When a Zn atom (bonded to 4 O; 3.74 Å from the defect) at an O vacancy (charge 0; the missing O was bonded to 1 Ga and 3 Zn; nearest metals Zn at 1.5 Å, Zn at 1.6 Å, Zn at 1.6 Å, Ga at 2.6 Å and Zn at 3.2 Å) in amorphous Ga-Zn oxide (Ga:Zn = 1:5) is calculated with DFT (r2SCAN) (remark: not checked against measurements; a learned potential made the glass; with the core hole its sign may differ), the Zn 1s binding energy shift without final-state effects, relative to the Zn average in the defect-free film is 0.17 eV and the initial-state zinc 1s core-electron binding energy minus that of the same atom without the defect is -0.02 eV.
When a Zn atom (bonded to 5 O; 3.51 Å from the defect) at an O vacancy (charge +2; the missing O was bonded to 1 Ga and 2 Zn; nearest metals Zn at 2.3 Å, Zn at 2.4 Å, Ga at 2.5 Å, Zn at 2.9 Å and Ga at 3.0 Å) in amorphous 1:3:6 indium-gallium-zinc oxide is calculated with DFT (r2SCAN) (remark: not checked against measurements; a learned potential made the glass; without the cell's charged background, about 0.2 eV higher per unit of positive charge; with the core hole its sign may differ), the Zn 1s binding energy shift without final-state effects, relative to the Zn average in the defect-free film is 0.66 eV and the initial-state zinc 1s core-electron binding energy minus that of the same atom without the defect is 0.14 eV.
We ran DFT (r2SCAN) on a Zn atom (bonded to 4 O; 3.75 Å from the defect) at interstitial H (charge -1; as H on metal; nearest metals In at 1.8 Å, In at 2.7 Å, Zn at 2.9 Å, In at 2.9 Å and Zn at 3.5 Å) in amorphous indium-zinc oxide (1:1 In:Zn) (remark: not checked against measurements; a learned potential made the glass; the structure isn't a minimum in HSE06; usually not the lowest form at this charge; without the cell's charged background, about 0.2 eV higher per unit of positive charge; with the core hole its sign may differ) and found that its Zn 1s binding energy shift without final-state effects, relative to the Zn average in the defect-free film is -0.17 eV and its initial-state zinc 1s core-electron binding energy minus that of the same atom without the defect is -0.14 eV.
We ran DFT (r2SCAN) on a Zn atom (bonded to 4 O; 3.70 Å from the defect) at an O vacancy holding two H (charge 0; as two H on metals; the missing O was bonded to 4 Zn; nearest metals Zn at 1.7 Å, Zn at 2.0 Å, Zn at 2.1 Å, Zn at 2.6 Å and In at 3.1 Å) in amorphous In-Zn oxide (In:Zn = 1:5) (remark: not checked against measurements; a learned potential made the glass; with the core hole its sign may differ) and found that its Zn 1s binding energy shift without final-state effects, relative to the Zn average in the defect-free film is -0.14 eV and its initial-state zinc 1s core-electron binding energy minus that of the same atom without the defect is 0.02 eV.
When a Zn atom (bonded to 5 O; to 4 O without the defect; 2.23 Å from the defect) at interstitial H (charge -1; as a hydroxyl; nearest metals Zn at 2.2 Å, Zn at 2.4 Å, Zn at 2.5 Å, In at 2.7 Å and In at 2.7 Å) in amorphous indium-zinc oxide (1:2 In:Zn) is calculated with DFT (r2SCAN) (remark: not checked against measurements; a learned potential made the glass; metals trap two of the electrons, and in HSE06 such forms are almost never as stable as charge +1; includes a lasting rearrangement of the glass; without the cell's charged background, about 0.2 eV higher per unit of positive charge; with the core hole its sign may differ), the Zn 1s binding energy shift without final-state effects, relative to the Zn average in the defect-free film is -0.11 eV and the initial-state zinc 1s core-electron binding energy minus that of the same atom without the defect is -0.15 eV.
When a Zn atom (bonded to 4 O; 3.36 Å from the defect) at an O vacancy (charge +2; the missing O was bonded to 1 Ga and 3 Zn; nearest metals Zn at 2.1 Å, Ga at 2.3 Å, Zn at 2.5 Å, Zn at 2.7 Å and Zn at 2.9 Å) in amorphous gallium-zinc oxide (1:2 Ga:Zn) is calculated with DFT (r2SCAN) (remark: not checked against measurements; a learned potential made the glass; includes a lasting rearrangement of the glass; without the cell's charged background, about 0.2 eV higher per unit of positive charge; with the core hole its sign may differ), the Zn 1s binding energy shift without final-state effects, relative to the Zn average in the defect-free film is 0.46 eV and the initial-state zinc 1s core-electron binding energy minus that of the same atom without the defect is 0.14 eV.
When a Zn atom (bonded to 4 O; 3.64 Å from the defect) at an O vacancy (charge 0; the missing O was bonded to 2 In and 2 Zn; nearest metals In at 1.3 Å, Zn at 2.1 Å, In at 2.4 Å, Zn at 3.1 Å and Zn at 3.1 Å) in amorphous 2:1:3 indium-gallium-zinc oxide is calculated with DFT (r2SCAN) (remark: not checked against measurements; a learned potential made the glass; with the core hole its sign may differ), the Zn 1s binding energy shift without final-state effects, relative to the Zn average in the defect-free film is 0.16 eV and the initial-state zinc 1s core-electron binding energy minus that of the same atom without the defect is 0.24 eV.
When a Zn atom (bonded to 4 O; 3.64 Å from the defect) at interstitial H (charge -1; as a hydroxyl; nearest metals Zn at 2.4 Å, In at 2.8 Å, In at 2.9 Å, In at 3.0 Å and In at 3.1 Å) in amorphous indium-zinc oxide (2:1 In:Zn) is calculated with DFT (r2SCAN) (remark: not checked against measurements; a learned potential made the glass; metals trap two of the electrons, and in HSE06 such forms are almost never as stable as charge +1; without the cell's charged background, about 0.2 eV higher per unit of positive charge; with the core hole its sign may differ), the Zn 1s binding energy shift without final-state effects, relative to the Zn average in the defect-free film is 0.11 eV and the initial-state zinc 1s core-electron binding energy minus that of the same atom without the defect is 0.10 eV.